Simulation summary

rev-vdW-DF2 gives MoO(H2O)(NH2) adsorbed on Mo/N-terminated β-Mo2N(001) a shortest bond from adsorbate Mo to surface Mo of 2.59 Å, a shortest bond from adsorbate N to surface Mo of 2.16 Å, a shortest bond from adsorbate O to surface Mo of 2.01 Å, a Mo-N bond length within the adsorbate of 2.12 Å, a N-H bond length within the adsorbate of 1.03 Å and a longest Mo-O bond length within the adsorbate of 2.31 Å.
rev-vdW-DF2 predicts that Mo((CH3)3CN)2(N(CH3)2)2 adsorbed on Mo(110) precovered with 1.1 (CH3)3CN per nm² (1.75 nm² cell) (remark: an adsorbed state may be short-lived) has a shortest bond from adsorbate Mo to surface Mo of 2.66 Å, a shortest bond from adsorbate N to surface Mo of 1.98 Å, a C-C bond length within the adsorbate of 1.54 Å, a longest Mo-N bond length within the adsorbate of 2.18 Å and a longest C-N bond length within the adsorbate of 1.49 Å.